DFT results

When the Σ43 (335)[1-10] symmetric tilt grain boundary in fluorite NiSi2 is calculated with r²SCAN, the d_min(Ni-Ni) is 2.66 Å, the minimum Ni–Si separation is 2.21 Å and the d_min(Si-Si) is 2.31 Å.